First-principles data

* O2Zr in P21/c, migration of the aluminum interstitial, monoclinic, q = +3: HSE06 migration barrier (within the (1 0 0) plane) 2.31 eV
* CuNbTe2 (10-2) in P21/m, terminated by Te (out of CuTe), with Cu (out of CuTe) and Nb beneath: r²SCAN work function 4.40 eV